DFT results

Hf2ZrCN2 (space group C2), atomic ordering with Imm2 symmetry
functional: r²SCAN+rVV10
density of electronic states g(E) within roughly 0.4 eV on either side of the Fermi level: 0.238 states/eV per atom

Sm2Co3C6 (space group Cmmm)
functional: GGA-PBE
cell volume per atom: 10 Å^3/atom

LiZn (space group P42/mmc)
functional: GGA-PBE
density of electronic states g(E) within roughly 0.4 eV on either side of the Fermi level: 0.306 states/eV per atom

Ti3TaAl8 (space group Imm2), +2% biaxial strain parallel to (010)
functional: vdW-DF-C09
calculated band gap Eg: 0.0 eV

Re4S2Se3Te3 (space group P3m1)
functional: GGA-PBE
density of electronic states g(E) within roughly 0.4 eV on either side of the Fermi level: 0.803 states/eV per atom

AgTaO3 (silver tantalate) (space group R-3c), +4.5% uniaxial strain parallel to [1-100]
functional: BLYP
calculated minimum vertical band gap: 1.917 eV

Hf4CN3 (space group Cmmm), +1% biaxial strain in the (100) plane
functional: r²SCAN
a: 6.397 Å
cell parameter along the b axis: 9.176 Å
unit-cell edge length c: 3.242 Å
theoretical density: 13.40 g/cm^3
⟨dNN⟩: 2.269 Å
shortest bond length from Hf to its first coordination sphere: 2.261 Å

IrRhCu6 (space group P-6m2)
functional: GGA-PBEsol
density of electronic states g(E) within roughly 0.2 eV on either side of the Fermi level: 0.899 states/eV per atom

ZrMoN2 (space group R-3m), pressurized to 5 GPa
functional: GGA-PBEsol
calculated band gap Eg: 0.0 eV

K3LaBr6 (space group Fm-3m)
functional: vdW-DF-cx
conduction-band effective mass: 0.43 mₑ

HfZrO4 (HZO) (space group P21), -2.4% biaxial strain parallel to (001)
functional: GGA-PBEsol
calculated band gap Eg: 3.8 eV

tetrataenite (NiFe), (001) biaxial strain, ε∥ = +1%, ε⊥ = 0
functional: WC
density of electronic states g(E) within roughly 0.2 eV on either side of the Fermi level: 0.661 states/eV per atom
mean Fermi speed: 4.399 10⁵ m/s
spin polarization near EF: -46.37 %
max. atomic spin moment ms: 2.639 μ_B
experimental value: unstrained Fe0.5Ni0.5 (alloy, Fm-3m): ordered moment 2.54 μB (single crystal, for Fe, 300 K, disordered, neutron scattering)

TiSiC2 (space group P3m1)
functional: LDA
remark: doubtful
conduction-band effective mass: 0.90 mₑ

skutterudite iridium triantimonide, -0.8% uniaxial strain parallel to [111]
functional: r²SCAN
energy difference ΔE with respect to the unstrained lattice: 0.757 meV per atom
uniaxial normal stress (compression negative): -1.206 GPa

GeBiSbTe4 (space group R3m)
functional: PET-MAD-S 1.6 (machine-learned potential)
remark: doubtful: it includes the strain energy of another functional's geometry
formation energy per atom: -0.2 eV per atom

RuAl2 (space group I4/mmm)
functional: revPBE
remark: without LO-TO splitting
highest phonon wavenumber at q = 0 (without LO–TO splitting): 428 1/cm